DFT results

Crystal, Symmetry, System, Method, Remark, Result
rhombohedral Li2CdSiGe2, R3m, -, GGA-PBE, -, density of states within about 0.2 eV of the Fermi level 0.239 states/eV per atom
AgAl5, C2/m, "(100) surface, 14.0 Å film", optB86b-vdW, -, density of states within about 0.2 eV of the Fermi level 0.390 states/eV per atom
AuCdSn2, -, "slab model of the (10-10) surface, thickness ≈ 12 Å, indices referred to the ordered cell", GGA-PBE, -, density of states within about 0.2 eV of the Fermi level 0.381 states/eV per atom
PdAu, -, "slab model of the (001) surface, t_film ≈ 12 Å, surface ∥ parent {111}_cubic, outermost Pd → Pt", GGA-PBEsol, -, density of states within about 0.2 eV of the Fermi level 0.879 states/eV per atom
orthorhombic Ni2GeSi(010) surface, Pmc21, 11.2 Å thin film, GGA-PBEsol, -, density of states within about 0.2 eV of the Fermi level 0.496 states/eV per atom
tetragonal LaNi2SnSi, I4mm, -, GGA-PBE, -, density of states within about 0.2 eV of the Fermi level 0.778 states/eV per atom
LiAu3, Pm-3m, "(111) surface, 9.2 Å film", RPBE+D3, doubtful, density of states within about 0.2 eV of the Fermi level 0.301 states/eV per atom
WMoN2, P-6m2, -, r²SCAN+rVV10, -, density of states within about 0.2 eV of the Fermi level 0.504 states/eV per atom; mean Fermi velocity 6.524 10⁵ m/s
monoclinic RuCo4, C2/m, -, r²SCAN, -, density of states within about 0.2 eV of the Fermi level 0.804 states/eV per atom; spin polarisation near the Fermi level -34.34 %; largest spin moment on one atom 1.937 μB
orthorhombic Ag2PdSn(100) surface, Pmmn, 9.3 Å thin film, LDA, -, density of states within about 0.2 eV of the Fermi level 0.366 states/eV per atom
cubic Li3Ag(110) surface, Fm-3m, 4.5 Å thin film, GGA-PBEsol, doubtful, density of states within about 0.2 eV of the Fermi level 0.403 states/eV per atom
δ-WN, P-6m2, "(11-20) surface, 5.7 Å film", r²SCAN, doubtful, density of states within about 0.2 eV of the Fermi level 0.216 states/eV per atom
hexagonal MoP(11-20) surface, P-6m2, 8.1 Å thin film, GGA-PBE, -, density of states within about 0.2 eV of the Fermi level 0.909 states/eV per atom
V2N3, P-3m1, -, GGA-PBEsol, -, density of states within about 0.2 eV of the Fermi level 0.471 states/eV per atom
AuBe, P213, "(001) surface, 9.3 Å film", GGA-PBEsol, doubtful, density of states within about 0.2 eV of the Fermi level 0.265 states/eV per atom
hexagonal CoNi3(0001) surface, P63/mmc, 6.0 Å thin film, LDA, -, density of states within about 0.2 eV of the Fermi level 1.568 states/eV per atom; spin polarisation near the Fermi level -71.76 %; largest spin moment on one atom 1.801 μB
CrB, -, "slab model of the (001) surface, approx. thickness 7 Å, W instead of the outermost Cr", GGA-PBEsol, doubtful, density of states within about 0.2 eV of the Fermi level 0.778 states/eV per atom
1T-PtTe2(10-10) surface, -, 10.5 Å thin film, WC, -, density of states within about 0.2 eV of the Fermi level 0.446 states/eV per atom
orthorhombic NbWS4, Pmma, "2D form, 2-layer-thick film", optB88-vdW, -, density of states within about 0.2 eV of the Fermi level 0.495 states/eV per atom
orthorhombic RuWO5(010) surface, Amm2, 9.8 Å thin film, GGA-PBEsol, -, density of states within about 0.2 eV of the Fermi level 0.301 states/eV per atom
tetragonal CaMnSi(100) surface, P4/nmm, 5.9 Å thin film, RPBE, -, density of states within about 0.2 eV of the Fermi level 0.668 states/eV per atom; spin polarisation near the Fermi level 0.34 %; largest spin moment on one atom 2.560 μB
trigonal TiSSe, P3m1, "2D form, 2-layer-thick film", optB88-vdW, -, density of states within about 0.2 eV of the Fermi level 0.231 states/eV per atom
rhombohedral GeSb2Se2Te2, R-3m, -, GGA-PBEsol, -, density of states within about 0.2 eV of the Fermi level 0.112 states/eV per atom; shear modulus (Hill average) 33.16 GPa; Young's modulus (Hill average) 83.32 GPa; elastic constant C11 96.72 GPa; elastic constant C12 21.82 GPa; elastic constant C13 48.10 GPa
tetragonal NaAlSi, P4/nmm, -, AM05, -, density of states within about 0.2 eV of the Fermi level 0.144 states/eV per atom
tetragonal NiW(110) surface, P4/mmm, 11.2 Å thin film, GGA-PBE, doubtful, density of states within about 0.2 eV of the Fermi level 0.913 states/eV per atom
trigonal Pt3NiAl6(11-20) surface, P3m1, 4.2 Å thin film, GGA-PBE, -, density of states within about 0.2 eV of the Fermi level 0.580 states/eV per atom
monoclinic HfTiGe2Si2(100) surface, C2, 6.6 Å thin film, GGA-PBE, -, density of states within about 0.2 eV of the Fermi level 0.609 states/eV per atom
orthorhombic VNbSe4(100) surface, Cmmm, 17.3 Å thin film, GGA-PBEsol, -, density of states within about 0.2 eV of the Fermi level 0.727 states/eV per atom; spin polarisation near the Fermi level 3.20 %; largest spin moment on one atom 0.760 μB
MoSi2-type Ti2Zn(001) surface, -, 10.7 Å thin film, LDA, -, density of states within about 0.2 eV of the Fermi level 1.372 states/eV per atom
PtGe2, -, "slab model of the (100) surface, ≈12-Å-thick layer", rev-vdW-DF2, -, density of states within about 0.2 eV of the Fermi level 0.536 states/eV per atom
orthorhombic Ni2GaSb(100) surface, Pmn21, 3.7 Å thin film, GGA-PBEsol, -, density of states within about 0.2 eV of the Fermi level 0.708 states/eV per atom
trigonal SnSTe, P3m1, "2D form, 3-layer-thick film", PBEsol+D3, -, density of states within about 0.2 eV of the Fermi level 0.331 states/eV per atom